Computed values

the gas-phase dissociative electron attachment e⁻ + AlMe2(vinyl) → AlMe2 + C2H3⁻ was studied in r2SCAN-D4//ωB97X-D3(BJ) (remark: not checked against measurements), where its thermochemical threshold energy at 0 K equals 3.16 eV.